Computed values

silicon dangling bond back-bonded to three silicon atoms near the interface of SiO2 with Si(001) (model #3), 0.8 Å into the Si from interface 2, total charge +1, reaction: Si-H + H in a bond of the channel → bare Si + H2
functional: DFT-r2SCAN
remark: one path at one site in one model; the H2 is bound to the site; the reactants have a lower arrangement; the same calculation in HSE06 missed its lab check
energy of the reaction's starting structure, taking an isolated uncharged dangling bond plus free H2 plus a hole at the silicon valence-band top as zero: -0.08 eV